Compound & Symmetry & Case & Functional & Remark & Result \\
\hline
Zr3Au2Al & Fd-3m & relaxed using the r2SCAN functional & r²SCAN + Boltzmann transport with a constant relaxation time & this method missed its lab check on Hall coefficients for a constant mean free path & weak-field ordinary Hall coefficient at 295 K 14.7 ×10⁻¹⁰ m³/C \\
PtGe2 & Pnnm & r2SCAN-optimized geometry with lattice parameters c < a < b & r²SCAN with spin–orbit coupling + Boltzmann transport with a constant mean free path & the same calculation in r2SCAN missed its lab check & ordinary Hall effect (OHE) coefficient in a weak a-axis magnetic field at 295 K (negative for electrons) 10.7 ×10⁻¹⁰ m³/C; ordinary Hall effect (OHE) coefficient in a weak b-axis magnetic field at 295 K (negative for electrons) 3.65 ×10⁻¹⁰ m³/C; low-field ordinary RH (295 K, H ∥ c) 6.08 ×10⁻¹⁰ m³/C; orientationally averaged weak-field ordinary Hall coefficient at 295 K 6.82 ×10⁻¹⁰ m³/C \\
LaNi2In & Pmma & r2SCAN structure, axes b < a < c & LAK + Boltzmann transport with a constant mean free path & the same calculation in r2SCAN missed its lab check & ordinary Hall effect (OHE) coefficient in a weak a-axis magnetic field at 295 K (negative for electrons) 1.52 ×10⁻¹⁰ m³/C; ordinary Hall effect (OHE) coefficient in a weak b-axis magnetic field at 295 K (negative for electrons) -1.97 ×10⁻¹⁰ m³/C; low-field ordinary RH (295 K, H ∥ c) -0.283 ×10⁻¹⁰ m³/C; orientationally averaged weak-field ordinary Hall coefficient at 295 K -0.244 ×10⁻¹⁰ m³/C \\
Li2AgAl & F-43m & - & PBEsol + Boltzmann transport with electron-phonon scattering & the same calculation in r2SCAN missed its lab check on Hall coefficients for a constant mean free path & weak-field ordinary Hall coefficient at 295 K 0.894 ×10⁻¹⁰ m³/C; lattice-scattering-limited Hall mobility at 295 K 14 cm²/(V s) \\
Nb5Pt3O & P63/mcm & r2SCAN structure & r²SCAN + Boltzmann transport with a constant mean free path & this method missed its lab check; the mean Hall coefficient's sign depends on the scattering that is assumed; may not be converged; so anisotropic that a polycrystal's value can lie far from the mean & ordinary Hall effect (OHE) coefficient in a weak a-axis magnetic field at 295 K (negative for electrons) 4.07 ×10⁻¹⁰ m³/C; low-field ordinary RH (295 K, H ∥ c) 8.83 ×10⁻¹⁰ m³/C; orientationally averaged weak-field ordinary Hall coefficient at 295 K 5.66 ×10⁻¹⁰ m³/C \\
In4PbBi3 & I4/mcm & relaxed using the r2SCAN functional & LAK + Boltzmann transport with a constant mean free path & the same calculation in r2SCAN missed its lab check; without dispersion, so weakly bound layers or chains may lie too far apart; so anisotropic that a polycrystal's value can lie far from the mean & ordinary Hall effect (OHE) coefficient in a weak a-axis magnetic field at 295 K (negative for electrons) 14.3 ×10⁻¹⁰ m³/C; low-field ordinary RH (295 K, H ∥ c) 3.71 ×10⁻¹⁰ m³/C; orientationally averaged weak-field ordinary Hall coefficient at 295 K 10.8 ×10⁻¹⁰ m³/C \\
HfNiGe & Pnma & r2SCAN structure, axes b < a < c & r²SCAN with spin–orbit coupling + Boltzmann transport with a constant mean free path & the same calculation in r2SCAN missed its lab check; so anisotropic that a polycrystal's value can lie far from the mean & ordinary Hall effect (OHE) coefficient in a weak a-axis magnetic field at 295 K (negative for electrons) -155 ×10⁻¹⁰ m³/C; ordinary Hall effect (OHE) coefficient in a weak b-axis magnetic field at 295 K (negative for electrons) 3.80 ×10⁻¹⁰ m³/C; low-field ordinary RH (295 K, H ∥ c) 98.2 ×10⁻¹⁰ m³/C; orientationally averaged weak-field ordinary Hall coefficient at 295 K -17.8 ×10⁻¹⁰ m³/C \\
CaZn2Al2 & I4/mmm & r2SCAN structure & r²SCAN + Boltzmann transport with a constant mean free path & this method missed its lab check & ordinary Hall effect (OHE) coefficient in a weak a-axis magnetic field at 295 K (negative for electrons) 1.17 ×10⁻¹⁰ m³/C; low-field ordinary RH (295 K, H ∥ c) 2.48 ×10⁻¹⁰ m³/C; orientationally averaged weak-field ordinary Hall coefficient at 295 K 1.61 ×10⁻¹⁰ m³/C \\
CaIrSn2 & Cmcm & r2SCAN cell and atomic positions, with b > c > a & LAK + Boltzmann transport with a constant relaxation time & the same calculation in r2SCAN missed its lab check on Hall coefficients for a constant mean free path & ordinary Hall effect (OHE) coefficient in a weak a-axis magnetic field at 295 K (negative for electrons) 5.66 ×10⁻¹⁰ m³/C; ordinary Hall effect (OHE) coefficient in a weak b-axis magnetic field at 295 K (negative for electrons) 4.92 ×10⁻¹⁰ m³/C; low-field ordinary RH (295 K, H ∥ c) 3.15 ×10⁻¹⁰ m³/C; orientationally averaged weak-field ordinary Hall coefficient at 295 K 4.58 ×10⁻¹⁰ m³/C \\
HfMoP & P-62m & relaxed using the r2SCAN functional & r²SCAN with spin–orbit coupling + Boltzmann transport with a constant mean free path & the same calculation in r2SCAN missed its lab check; the mean Hall coefficient's sign depends on the scattering that is assumed; so anisotropic that a polycrystal's value can lie far from the mean & ordinary Hall effect (OHE) coefficient in a weak a-axis magnetic field at 295 K (negative for electrons) 7.10 ×10⁻¹⁰ m³/C; low-field ordinary RH (295 K, H ∥ c) -5.18 ×10⁻¹⁰ m³/C; orientationally averaged weak-field ordinary Hall coefficient at 295 K 3.00 ×10⁻¹⁰ m³/C \\
LaRh3 & P63/mmc & relaxed using the r2SCAN functional & LAK + Boltzmann transport with a constant mean free path & the same calculation in r2SCAN missed its lab check & ordinary Hall effect (OHE) coefficient in a weak a-axis magnetic field at 295 K (negative for electrons) -2.34 ×10⁻¹⁰ m³/C; low-field ordinary RH (295 K, H ∥ c) 2.65 ×10⁻¹⁰ m³/C; orientationally averaged weak-field ordinary Hall coefficient at 295 K -0.676 ×10⁻¹⁰ m³/C \\
CaPtSb & Pnma & structure optimized with r2SCAN, axes chosen so that c > a > b & PBEsol + Boltzmann transport with a constant mean free path & the same calculation in r2SCAN missed its lab check; a component's sign depends on the scattering that is assumed; so anisotropic that a polycrystal's value can lie far from the mean & ordinary Hall effect (OHE) coefficient in a weak a-axis magnetic field at 295 K (negative for electrons) 5.75 ×10⁻¹⁰ m³/C; ordinary Hall effect (OHE) coefficient in a weak b-axis magnetic field at 295 K (negative for electrons) -2.28 ×10⁻¹⁰ m³/C; low-field ordinary RH (295 K, H ∥ c) 2.84 ×10⁻¹⁰ m³/C; orientationally averaged weak-field ordinary Hall coefficient at 295 K 2.10 ×10⁻¹⁰ m³/C \\
LuNiGe3 & Cmmm & r2SCAN-optimized geometry with lattice parameters c < a < b & r²SCAN with spin–orbit coupling + Boltzmann transport with a constant relaxation time & the same calculation in r2SCAN missed its lab check on Hall coefficients for a constant mean free path; a component's sign depends on the scattering that is assumed; so anisotropic that a polycrystal's value can lie far from the mean & ordinary Hall effect (OHE) coefficient in a weak a-axis magnetic field at 295 K (negative for electrons) 1.36 ×10⁻¹⁰ m³/C; ordinary Hall effect (OHE) coefficient in a weak b-axis magnetic field at 295 K (negative for electrons) 2.43 ×10⁻¹⁰ m³/C; low-field ordinary RH (295 K, H ∥ c) 1.59 ×10⁻¹⁰ m³/C; orientationally averaged weak-field ordinary Hall coefficient at 295 K 1.79 ×10⁻¹⁰ m³/C \\
Sr3Rh8B6 & Fmmm & crystal structure from r²SCAN, cell edges a, b, c in order of increasing length & PBEsol + Boltzmann transport with a constant relaxation time & the same calculation in r2SCAN missed its lab check on Hall coefficients for a constant mean free path & ordinary Hall effect (OHE) coefficient in a weak a-axis magnetic field at 295 K (negative for electrons) 5.26 ×10⁻¹⁰ m³/C; ordinary Hall effect (OHE) coefficient in a weak b-axis magnetic field at 295 K (negative for electrons) 2.36 ×10⁻¹⁰ m³/C; low-field ordinary RH (295 K, H ∥ c) 6.41 ×10⁻¹⁰ m³/C; orientationally averaged weak-field ordinary Hall coefficient at 295 K 4.68 ×10⁻¹⁰ m³/C \\
Y2Ni12As7 & P-6 & relaxed using the r2SCAN functional & r²SCAN + Boltzmann transport with a constant relaxation time & this method missed its lab check on Hall coefficients for a constant mean free path; so anisotropic that a polycrystal's value can lie far from the mean & ordinary Hall effect (OHE) coefficient in a weak a-axis magnetic field at 295 K (negative for electrons) 3.57 ×10⁻¹⁰ m³/C; low-field ordinary RH (295 K, H ∥ c) 4.50 ×10⁻¹⁰ m³/C; orientationally averaged weak-field ordinary Hall coefficient at 295 K 3.88 ×10⁻¹⁰ m³/C \\
ScCu4Sn & F-43m & relaxed using the r2SCAN functional & r²SCAN with spin–orbit coupling + Boltzmann transport with a constant relaxation time & the same calculation in r2SCAN missed its lab check on Hall coefficients for a constant mean free path; the lattice has imaginary phonons at 295 K in one or more functionals & weak-field ordinary Hall coefficient at 295 K -3.58 ×10⁻¹⁰ m³/C \\
B2 RhZn & - & relaxed using the r2SCAN functional & LAK + Boltzmann transport with a constant mean free path & the same calculation in r2SCAN missed its lab check & weak-field ordinary Hall coefficient at 295 K 1.58 ×10⁻¹⁰ m³/C \\
ScNi2Si2 & I4/mmm & - & r²SCAN + Boltzmann transport with electron-phonon scattering & this method missed its lab check on Hall coefficients for a constant mean free path & ordinary Hall effect (OHE) coefficient in a weak a-axis magnetic field at 295 K (negative for electrons) 1.06 ×10⁻¹⁰ m³/C; low-field ordinary RH (295 K, H ∥ c) -0.907 ×10⁻¹⁰ m³/C; orientationally averaged weak-field ordinary Hall coefficient at 295 K 0.405 ×10⁻¹⁰ m³/C; lattice-scattering-limited Hall mobility at 295 K based on averages over directions 2.5 cm²/(V s) \\
Cu3Al & Pmmn & r2SCAN structure, axes a < c < b & r²SCAN + Boltzmann transport with a constant mean free path & this method missed its lab check & ordinary Hall effect (OHE) coefficient in a weak a-axis magnetic field at 295 K (negative for electrons) 0.584 ×10⁻¹⁰ m³/C; ordinary Hall effect (OHE) coefficient in a weak b-axis magnetic field at 295 K (negative for electrons) 0.454 ×10⁻¹⁰ m³/C; low-field ordinary RH (295 K, H ∥ c) 0.406 ×10⁻¹⁰ m³/C; orientationally averaged weak-field ordinary Hall coefficient at 295 K 0.481 ×10⁻¹⁰ m³/C \\
Pd5As & C2/m & crystal structure from r²SCAN, cell edges a, b, c in order of increasing length & LAK + Boltzmann transport with a constant mean free path & the same calculation in r2SCAN missed its lab check & orientationally averaged weak-field ordinary Hall coefficient at 295 K -0.647 ×10⁻¹⁰ m³/C \\
TiNiAs & Pnma & structure optimized with r2SCAN, axes chosen so that c > a > b & HSE06 + Boltzmann transport with a constant relaxation time & the same calculation in r2SCAN missed its lab check on Hall coefficients for a constant mean free path; a component's sign depends on the scattering that is assumed & ordinary Hall effect (OHE) coefficient in a weak a-axis magnetic field at 295 K (negative for electrons) -0.062 ×10⁻¹⁰ m³/C; ordinary Hall effect (OHE) coefficient in a weak b-axis magnetic field at 295 K (negative for electrons) 4.04 ×10⁻¹⁰ m³/C; low-field ordinary RH (295 K, H ∥ c) 12.0 ×10⁻¹⁰ m³/C; orientationally averaged weak-field ordinary Hall coefficient at 295 K 5.34 ×10⁻¹⁰ m³/C \\
PtCu3 & Pm-3m & relaxed using the r2SCAN functional & PBEsol + Boltzmann transport with a constant mean free path & the same calculation in r2SCAN missed its lab check; the mean Hall coefficient's sign depends on the scattering that is assumed & weak-field ordinary Hall coefficient at 295 K 0.589 ×10⁻¹⁰ m³/C \\
KAu4Sn6 & Fddd & crystal structure from r²SCAN, cell edges a, b, c in order of increasing length & HSE06 + Boltzmann transport with a constant relaxation time & the same calculation in r2SCAN missed its lab check on Hall coefficients for a constant mean free path; so anisotropic that a polycrystal's value can lie far from the mean & ordinary Hall effect (OHE) coefficient in a weak a-axis magnetic field at 295 K (negative for electrons) 8.43 ×10⁻¹⁰ m³/C; ordinary Hall effect (OHE) coefficient in a weak b-axis magnetic field at 295 K (negative for electrons) 11.2 ×10⁻¹⁰ m³/C; low-field ordinary RH (295 K, H ∥ c) 1.78 ×10⁻¹⁰ m³/C; orientationally averaged weak-field ordinary Hall coefficient at 295 K 7.13 ×10⁻¹⁰ m³/C \\
D019 LaAl3 & - & relaxed using the r2SCAN functional & HSE06 + Boltzmann transport with a constant relaxation time & the same calculation in r2SCAN missed its lab check on Hall coefficients for a constant mean free path; the mean Hall coefficient's sign depends on the scattering that is assumed; so anisotropic that a polycrystal's value can lie far from the mean & ordinary Hall effect (OHE) coefficient in a weak a-axis magnetic field at 295 K (negative for electrons) 5.24 ×10⁻¹⁰ m³/C; low-field ordinary RH (295 K, H ∥ c) 3.65 ×10⁻¹⁰ m³/C; orientationally averaged weak-field ordinary Hall coefficient at 295 K 4.71 ×10⁻¹⁰ m³/C \\
potarite (PdHg) & P4/mmm & r2SCAN structure & LAK + Boltzmann transport with a constant mean free path & the same calculation in r2SCAN missed its lab check & ordinary Hall effect (OHE) coefficient in a weak a-axis magnetic field at 295 K (negative for electrons) -0.682 ×10⁻¹⁰ m³/C; low-field ordinary RH (295 K, H ∥ c) 0.444 ×10⁻¹⁰ m³/C; orientationally averaged weak-field ordinary Hall coefficient at 295 K -0.307 ×10⁻¹⁰ m³/C \\
CrB-type SrSi & - & r2SCAN-optimized geometry with lattice parameters c < a < b & LAK + Boltzmann transport with a constant relaxation time & the same calculation in r2SCAN missed its lab check on Hall coefficients for a constant mean free path; the mean Hall coefficient's sign depends on the scattering that is assumed; so anisotropic that a polycrystal's value can lie far from the mean & ordinary Hall effect (OHE) coefficient in a weak a-axis magnetic field at 295 K (negative for electrons) -14.8 ×10⁻¹⁰ m³/C; ordinary Hall effect (OHE) coefficient in a weak b-axis magnetic field at 295 K (negative for electrons) 52.6 ×10⁻¹⁰ m³/C; low-field ordinary RH (295 K, H ∥ c) 13.9 ×10⁻¹⁰ m³/C; orientationally averaged weak-field ordinary Hall coefficient at 295 K 17.2 ×10⁻¹⁰ m³/C \\
Mg2Ru5B4 & Pbam & r2SCAN-optimized geometry with lattice parameters c < a < b & LAK + Boltzmann transport with a constant mean free path & the same calculation in r2SCAN missed its lab check; a component's sign depends on the scattering that is assumed; so anisotropic that a polycrystal's value can lie far from the mean & ordinary Hall effect (OHE) coefficient in a weak a-axis magnetic field at 295 K (negative for electrons) 4.41 ×10⁻¹⁰ m³/C; ordinary Hall effect (OHE) coefficient in a weak b-axis magnetic field at 295 K (negative for electrons) 5.01 ×10⁻¹⁰ m³/C; low-field ordinary RH (295 K, H ∥ c) -2.78 ×10⁻¹⁰ m³/C; orientationally averaged weak-field ordinary Hall coefficient at 295 K 2.22 ×10⁻¹⁰ m³/C \\
YNi2Al3 & P6/mmm & r2SCAN structure & r²SCAN with spin–orbit coupling + Boltzmann transport with a constant relaxation time & the same calculation in r2SCAN missed its lab check on Hall coefficients for a constant mean free path; the mean Hall coefficient's sign depends on the scattering that is assumed & ordinary Hall effect (OHE) coefficient in a weak a-axis magnetic field at 295 K (negative for electrons) 3.38 ×10⁻¹⁰ m³/C; low-field ordinary RH (295 K, H ∥ c) -1.32 ×10⁻¹⁰ m³/C; orientationally averaged weak-field ordinary Hall coefficient at 295 K 1.81 ×10⁻¹⁰ m³/C \\
Au2ScAl & Fm-3m & - & r²SCAN + Boltzmann transport with electron-phonon scattering & this method missed its lab check on Hall coefficients for a constant mean free path; the phonons aren't converged & weak-field ordinary Hall coefficient at 295 K 0.677 ×10⁻¹⁰ m³/C; lattice-scattering-limited Hall mobility at 295 K 1.6 cm²/(V s) \\
NP-LaPtSn & - & structure optimized with r2SCAN, axes chosen so that c > a > b & r²SCAN + Boltzmann transport with a constant relaxation time & this method missed its lab check on Hall coefficients for a constant mean free path; the mean Hall coefficient's sign depends on the scattering that is assumed; so anisotropic that a polycrystal's value can lie far from the mean & ordinary Hall effect (OHE) coefficient in a weak a-axis magnetic field at 295 K (negative for electrons) 7.51 ×10⁻¹⁰ m³/C; ordinary Hall effect (OHE) coefficient in a weak b-axis magnetic field at 295 K (negative for electrons) -4.32 ×10⁻¹⁰ m³/C; low-field ordinary RH (295 K, H ∥ c) 5.77 ×10⁻¹⁰ m³/C; orientationally averaged weak-field ordinary Hall coefficient at 295 K 2.99 ×10⁻¹⁰ m³/C \\
B2 YIn & Pm-3m & r2SCAN structure & PBEsol + Boltzmann transport with a constant relaxation time & the same calculation in r2SCAN missed its lab check on Hall coefficients for a constant mean free path & weak-field ordinary Hall coefficient at 295 K -13.1 ×10⁻¹⁰ m³/C \\
Ca5Au3 & I4/mcm & relaxed using the r2SCAN functional & r²SCAN with spin–orbit coupling + Boltzmann transport with a constant mean free path & the same calculation in r2SCAN missed its lab check; a component's sign depends on the scattering that is assumed & ordinary Hall effect (OHE) coefficient in a weak a-axis magnetic field at 295 K (negative for electrons) -8.80 ×10⁻¹⁰ m³/C; low-field ordinary RH (295 K, H ∥ c) 3.38 ×10⁻¹⁰ m³/C; orientationally averaged weak-field ordinary Hall coefficient at 295 K -4.74 ×10⁻¹⁰ m³/C \\